The reaction Ga-O + NH3 → Ga-NH2 + H-O of one molecule with one Ga-O bond in amorphous InGaZnO4 (at one 2 Å bond picked for a low transition state, with the attacked Ga bonded to 5 O, and the leaving O to 2 Ga and 2 In at angles of 93°, 100° and 121° to the bond, in the product) was studied in r²SCAN+rVV10 (remark: a learned potential made the glass; other bonds change too; the attacked bond doesn't fully break), where its distance between the attacked Ga and the leaving O equals 2.46 Å, its d(Ga–N) between the attacked atom and the N from the molecule equals 2.04 Å, its r(N_mol···H_transferred) equals 2.05 Å and its leaving O–transferred H separation equals 0.97 Å.